When monoclinic Cu₃Ba₂NaS₅ in #12 is calculated with DFT (r2SCAN), the electrons per atom (filled shells, Ba 5p) is 6.0, the band centre from the valence band top (filled shells, Ba 5p) is -13.31 eV, the electrons per atom (filled shells, Cu 3d) is 9.8, the band centre from the valence band top (filled shells, Cu 3d) is -2.03 eV, the electrons per atom (filled shells, S 3p) is 5.1 and the band centre from the valence band top (filled shells, S 3p) is -3.75 eV.
When tetragonal AgRhY₂C in #123 is calculated with DFT (r2SCAN), the electrons per atom (filled shells, C 2p) is 3.3 and the band centre from the Fermi level (filled shells, C 2p) is -3.67 eV.